First-principles data

Formula  Symmetry  Functional  Remark  Directionally averaged hole effective mass (harmonic mean) [m_e]
C5H4N2S2  P21/m  rVV10  doubtful  3.514